{"compound": "reaction Ru(chd)(CO)3* → Ru(chd)(CO)2* + CO* on Ru(10-15)", "system": "chd: 1,3-cyclohexadiene", "method": "rev-vdW-DF2", "remark": "it probably has a faster way to split", "Ru–C distance in the transition state, breaking bond [Å]": 2.48, "ν_imag of the transition state (magnitude, slab frozen) [cm⁻¹]": 187, "total net Bader charge of the adsorbed species in the TS geometry [e]": -1.60, "zero-point energy correction to the forward activation energy [eV]": -0.02}